Pd<sub>8</sub>Ga<sub>2</sub>P (C2/m, no. 12)
functional: r2SCAN meta-GGA
net magnetic moment μ: 0.00 Bohr magnetons per atom